- zinc-blende GaAs (F-43m), oxygen-for-arsenic substitution adjacent to a silicon-for-arsenic substitution (O_As–Si_As), charge -1, spin 1/2, about C1 symmetry, nucleus: As with 4 Ga at 2.44 to 2.46 Å, 2.46 Å from the atom with the most spin: HSE06 (remark: this charge is never the stable one) quadrupole coupling constant e²qQ/h of ⁷⁵As -29.0 MHz, EFG asymmetry (V_xx − V_yy)/V_zz 0.71, spin density integrated over the atom's Voronoi cell 0.055 electrons, integrated s spin density inside the atomic PAW sphere 0.004 electrons, integrated p spin density inside the atomic PAW sphere 0.020 electrons, d contribution to the site's PAW-sphere spin magnetisation 0.002 electrons
- wurtzite GaN (P63mc), As on N's site next to Li on Ga's site, charge +1, spin 1/2, about C1 symmetry, nucleus: As with 1 N at 2.01 Å, 1 Li at 2.32 Å and 2 Ga at 2.41 to 2.46 Å, part of the defect and with the most spin: HSE06 (remark: a lower, rearranged state exists) quadrupole coupling constant e²qQ/h of ⁷⁵As -242 MHz, EFG asymmetry (V_xx − V_yy)/V_zz 0.79, spin density integrated over the atom's Voronoi cell 0.405 electrons, integrated s spin density inside the atomic PAW sphere 0.017 electrons, integrated p spin density inside the atomic PAW sphere 0.232 electrons, d contribution to the site's PAW-sphere spin magnetisation 0.004 electrons